| crystal | symmetry | system | functional | remark | result |
|---|---|---|---|---|---|
| cubic C (carbon) | Fd-3m | Na_C, N↑ − N↓ equivalent to 0 μB at q = +1 and 1 μB at q = 0, higher-lying local minimum at q = 0 | DD-r²SCAN | the spin is unsure; may be a broken-symmetry spin state | ΔQ (+1/0) 1.53 amu^½ Å; peak atomic displacement for the +1/0 charge-state pair 0.27 angstrom |
| parallel bilayer of CdI2 sliding from AbC AbC to AbC BcA stacking | - | stacking sequence read from the bottom up, capital letters denote anions | optB86b-vdW | not checked against measurements; sensitive to the choice of valence shells | binding energy between the layers in AbC AbC stacking 15.69 meV/Å^2; barrier for layer sliding away from the AbC AbC registry 19.20 meV per unit cell; interlayer sliding barrier per area (AbC AbC start) 1.239 meV/Å^2; sliding barrier starting from the AbC BcA stacking configuration 15.01 meV per unit cell; max. interlayer shear stress τ_max leaving AbC AbC stacking order 239 MPa |
| HfO2 (amorphous, surface OH: 6.7 nm⁻²) | - | band of the Hf-O stretch of O bonded to two Hf (mixed with the Hf-O stretch of OH bonded to two Hf; one mode per cell) at the reacting site before the step O-H* + O-HfCl3* → (O)2HfCl2* + HCl (earlier: HfCl4 binds at O-H and loses Cl as HCl), cell area 1.2 nm² | GGA-PBEsol | not checked against measurements; one small patch, and a learned potential made the glass; less sure, as it couples to atoms that were held | IR intensity per cell with the field normal to the surface 2.4 km/mol |
| AlHI2* dissociating to AlI2* + H* on Al/Cu-terminated θ-CuAl2(101) | - | - | r²SCAN+rVV10//rev-vdW-DF2 | the same calculation in rev-vdW-DF2 missed its lab check | activation energy from the adsorbed reactant 0.27 eV; apparent activation energy relative to the gas-phase reactant -1.76 eV |
| hydroxylated wurtzite ZnO(10-10) with 3.0 terminal OH, 3.0 bridging OH and 3.0 H2O per nm² | - | C atom (in C8H24N4Ta; bonded to 3 H and N; one of 8 alike) of the adsorbed product of the step O-H* + Ta(NMe2)5 → O-Ta(NMe2)4* + HNMe2, 0.75 nm⁻² coverage | HSE06 ΔSCF on r²SCAN+rVV10 geometries | its lab check passed, but had no case like this; the product may have lower forms | C 1s BE (vs. E_vac of the adsorbate-free surface, one-point calibration to experiment) 289.91 eV |
| gaseous TeH(OEt) | - | name: ethoxohydridotellurium | binary-encounter-Bethe (BEB) theory on Hartree-Fock orbitals with an ωB97M-V threshold | this method missed its lab check | maximum of the total ionization cross section σ_ion(E) for electron collisions 11.9 Å² |
| (101) surface of α-cristobalite SiO2 with a single-silanol density of 4.9 nm⁻² | - | etch step (*CH2)2(*O)SiF + H(g) → (*CH2)2SiF• + *OH (H• breaking the Si-O back bond, from the O side; CH2 in place of two of the site's O neighbours), 1.63 nm² surface cell | r²SCAN+rVV10 | - | E_HOMO − E_vac of the slab before reaction -7.67 eV; position of the slab's lowest empty level prior to reaction, with the vacuum level set to zero -1.38 eV; Δμ_⊥ per cell (initial surface → TS, outward positive) -0.04 e Å |
| amorphous InGaZnO4 with 6.9 OH per nm² | - | band of the Hf-O stretch of OH bonded to Ga and Hf (one mode per cell) at the reacting site after the step O-H* + HfCl4 → O-HfCl3* + HCl, 1.2 nm² cell | r²SCAN+rVV10 | not checked against measurements; one small patch, and a learned potential made the glass; the product may have lower forms | IR intensity per cell with the field normal to the surface 12 km/mol |
| luzonite AlGa3As4 | P-43m | Sb_Ga, atomically ordered alloy | DD-RSH-CAM | - | no-phonon line energy for electron trapping by the defect in charge state +2 1.01 eV; relaxation energy for electron capture in charge state +2 0.20 eV; average phonon energy ⟨ħω⟩ for electron trapping at a defect of charge +2 27 meV; lower-bound estimate of the Huang–Rhys parameter S for electron trapping in charge state +2 7.2; classical CC-diagram barrier to nonradiative electron trapping by a defect of charge +2 0.84 eV; luminescence peak if a centre of charge +2 captures an electron radiatively 0.81 eV |
| polar orthorhombic (Pca21) HfO2 with Gd on 6.25% of the cation sites and compensating vacancies on 1.56% of the O sites | - | (111) film at -1% biaxial strain, one quasi-random Hf30Gd2O63 cell, uniform polarization reversal through the tetragonal structure | GGA-PBEsol | not checked against measurements | polarization switching barrier 65.0 meV per formula unit; total energy change on polarization reversal with the dopant configuration frozen 23.3 meV per formula unit; spontaneous polarization P_s (half the switched charge along c) 51.1 μC cm⁻² |
| Si2CN4 | Aea2 | Pb on C's site | r²SCAN | the spin is unsure | μ_Pb in the PAW sphere at defect charge state q = -1 0.07 μB; μ_Pb in the PAW sphere at defect charge state q = -3 0.09 μB |
| cubic Mo3Si (trimolybdenum silicide) | Pm-3n | suspended 0.96 nm diameter [100]-oriented nanowire, wire stoichiometry Mo18Si6, 24 atoms in the 1D unit cell | RPBE on rescaled r²SCAN geometries | - | largest atomic moment, m_max 0.29 μB; algebraically smallest magnetic moment on any atom (largest moment defined as positive) -0.04 μB; summed site magnetic moments Σm_i per 24-atom cell 1.42 μB |
| HfZrO4 (hafnium zirconate) | P-1 | Ag_i, atomically ordered alloy | DD-RSH-CAM | this charge state isn't settled | nearest-neighbour Ag–O distance, charge state -2 2.15 angstrom; nearest-neighbour Ag–O distance, charge state -3 2.19 angstrom |
| gaseous Rh(EtCp)(cod) | - | cod: 1,5-cyclooctadiene | ωB97X-D3(BJ) | - | magnitude of the dipole moment 0.41 D |
| SiO2 (nitrided) on SiC (4H polytype, polar planes) | - | O vacancy (charge +2; 2.3 Å into the amorphous SiO2 from the interface at the C face (000-1) of 4H-SiC; nearest its centre are Si at 2.0 Å, O at 2.0 Å and O at 2.3 Å) in a stack | PBEsol on HSE06 geometries | atoms' shifts narrowly missed their lab check; one small model of the interface | defect-induced initial-state ΔE_B(Si 2p) for one atom at a distance of 2.0 Å from the defect center 1.89 eV; defect-induced initial-state ΔE_B(O 1s) for one atom at a distance of 2.0 Å from the defect center 1.90 eV; defect-induced initial-state ΔE_B(O 1s) for one atom at a distance of 2.3 Å from the defect center 1.71 eV; defect-induced initial-state ΔE_B(O 1s) for one atom at a distance of 2.5 Å from the defect center 1.79 eV; defect-induced initial-state ΔE_B(Si 2p) for one atom at a distance of 2.8 Å from the defect center 1.85 eV; defect-induced initial-state ΔE_B(O 1s) for one atom at a distance of 2.9 Å from the defect center 1.44 eV |
| gas-phase ligand-exchange reaction TaH2(CH3O)3 + SiH4 → TaH3(CH3O)2 + SiH3OCH3 | - | - | PBE0-D3(BJ)//ωB97X-D3(BJ) | not checked against measurements | enthalpy of reaction at 298 K 62.5 kJ mol⁻¹ |
| clean GaAs(110) surface after uptake of 26.6 O atoms/nm² | - | 1.35 nm² surface cell | r²SCAN+rVV10 | a rebuilt layer, which a real surface needn't reach; this method missed its lab check on level shifts | E_vac(modified) − E_vac(unmodified), each relative to the potential deep in the slab -0.06 eV |
| ZrO2 in the polar orthorhombic Pca2_1 structure with Mg replacing 3.12% of the cations and O vacancies on 1.56% (compensating) and 3.12% (uncompensated) of the O sites | - | stress-free, Zr31MgO61 SQS supercell, one configuration | r²SCAN+rVV10 | - | unit-cell volume per cation site 33.69 Å^3; mean polar displacement of the anions from their fluorite sites 0.270 angstrom |
| gaseous SbCl2(NHtBu) | - | name: (tert-butylamido)dichloroantimony | ωB97X-D3(BJ) | - | Hirshfeld charge on Sb 0.47 e; least positive Hirshfeld partial charge among the chlorine atoms -0.23 e; maximum Cl partial atomic charge (Hirshfeld) -0.19 e; net Hirshfeld charge of the tert-butylamide ligand -0.06 e |
| short-circuited Pd(001)/wurtzite AlN(0001)/Pd(001) capacitor | - | 8-cation-layer monodomain film, abrupt interfaces, face-centered cubic palladium strained to match, polarization pointing from the first layer to the last | r²SCAN+rVV10 | not checked against measurements | out-of-plane component of the cation–anion relative polar displacement for cation layer 1 0.51 angstrom; out-of-plane component of the cation–anion relative polar displacement for cation layer 2 0.58 angstrom; out-of-plane component of the cation–anion relative polar displacement for cation layer 3 0.58 angstrom; out-of-plane component of the cation–anion relative polar displacement for cation layer 4 0.58 angstrom; out-of-plane component of the cation–anion relative polar displacement for cation layer 5 0.58 angstrom; out-of-plane component of the cation–anion relative polar displacement for cation layer 6 0.58 angstrom |
| a-Si2N2O slab carrying 1.7 NH2, 3.4 OH and 3.4 NH per nm² of surface | - | etch step (*NH)2(*O)SiF + HCl(g) → (*NH)(*O)SiClF + *NH2 (HCl breaking the Si-N back bond), starting coordination of the Si site: 1 F at 1.59 Å + 1 O at 1.64 Å + 2 N at 1.69, 1.71 Å, scissile bond 1.71 Å, A_cell = 1.18 nm² | transition-state theory on rev-vdW-DF2//r²SCAN+rVV10 | r2SCAN+rVV10 missed its lab check on barriers; a higher saddle may lie on the way; a proton is already shared or passed in the adsorbed state; its edge-sharing tetrahedra may be unusually reactive; one patch of a glass that a learned potential made; one site of one small amorphous model; the saddle covers only a later part of the step; the surface is metastable, as it has a lower form | common logarithm of the rate coefficient in s⁻¹ for crossing the barrier from the adsorbed state at 25 °C -4.6; common logarithm of the rate coefficient in s⁻¹ for crossing the barrier from the adsorbed state at 250 °C 2.7; common logarithm of the rate coefficient in s⁻¹ for crossing the barrier from the adsorbed state at 600 °C 6.7 |
| O-deficient monoclinic HfO2 (P21/c) with 3.12% of O sites vacant and uncompensated | - | lattice-matched to the (111) plane of the polar phase at 0% biaxial strain, in its own lowest-energy orientation, Hf32O62 supercell | DFT-LDA | not checked against measurements; the monoclinic phase is strongly distorted | relative energy with respect to the ferroelectric Pca2_1 film 60.4 meV per formula unit |
| the aqueous cleavage of the Si-O bond of Si(CH3)2F-OSiH3 (a cluster model of a low-k organosilicate) by water (helped by H3PO4) | - | 3 further explicit waters, etchant at 1 mol/L, associative path | PBE0-D3(BJ)/SMD//B3LYP-D4 | this method missed its lab check | Gibbs energy of activation at 25 °C taken as the largest increase from the reactants or any preceding minimum 86.0 kJ mol⁻¹; log10 of the Eyring rate constant per bond (s⁻¹) at 25 °C and 1 M etchant -2.3 |
| monoclinic zirconium(IV) oxide | - | Nb_Zr–Sc_Zr pair, most stable geometry for each charge state | HSE | the pair may not be bound; its two charges lie on unlike sites or axes; not checked against measurements | ε(−1/−2) − E_v 4.68 eV; pressure coefficient of ε(-1/-2) − E_V 20 meV/GPa; pressure coefficient of the (-1/-2) transition level relative to the conduction band, as depth below the CBM -24 meV/GPa |